DFT results

formula & symmetry & system & functional & result \\
\hline
CrSO$_{4}$ & C2/c, No. 15 & - & PBEsol+DMFT & largest screened d-shell local moment in the paramagnetic phase 3.923 μB; largest instantaneous d-shell magnetic moment 3.967 μB \\
scandium bismuth oxide ScBiO$_{4}$ & Cmmm, No. 65 & +1% biaxial strain parallel to (010) & MN12-SX & calculated bandgap energy 1.97 eV \\